## Ba$_{3}$CaRhO$_{6}$ (R$\bar{3}$c, no. 167)
r²SCAN results
electron effective mass m*: 5.40 m0